Simulation summary

* Cr2VAs2I2 (space group C2/m), +0.8% [001] uniaxial strain: DFT-PBEsol lattice constant a 13.46 Å, lattice constant b 3.794 Å, lattice constant c 6.833 Å, density 5.891 g/cm³, mean distance to the nearest neighbour 2.546 Å, shortest distance from As to its first shell of neighbours 2.442 Å